DFT results

Crystal & Symmetry & Functional & Volumetric elastic modulus [GPa] & Rigidity modulus [GPa] & Elastic modulus [GPa] \\
\hline
murdochite-type Ni6MnO8 & Fm-3m & DFT (r2SCAN) & 187 & 91 & 235 \\
tetragonal vanadium oxide (V$_{8}$O) & P4$_{2}$/mnm & DFT (r2SCAN) & 211 & 72 & 193 \\
murdochite-type Mg$_{6}$MnO$_{8}$ & - & DFT (r2SCAN) & 152 & 114 & 274 \\